DFT results

[r2SCAN with HSE06 band edges] ZnInGaO4 [R3m], bromine atom occupying an oxygen lattice site (Br_O), Wyckoff 3a site with 1 Ga + 3 Zn neighbours, mean distance 1.98 Å, under the most favourable growth conditions, Δμ_Br = -1.44 eV and Δμ_O = -3.03 eV relative to the elemental phases (remark: not converged with the cell's size; not checked against measurements): defect formation energy ΔHD,q (q = +1, EF = EV) = -1.21 eV, midgap formation energy = 0.31 eV
[HSE06-D3(BJ)//r2SCAN+rVV10] amorphous SiO2 with 4.1×10¹⁴ OH/cm², reaction Ru(acac)2(CO)2 → Ru(acac)2(CO)* + CO (Ru(acac)2(CO)2 = bis(acetylacetonato)dicarbonylruthenium), surface cell area 1.45 nm² (remark: r2SCAN+rVV10 missed its lab check on barriers; one patch of a glass that a learned potential made; the slab has a lower form): ETS − EIS, with the adsorbed state as initial state (IS) = 1.92 eV, energy of the transition state with respect to the separated reactants = 0.53 eV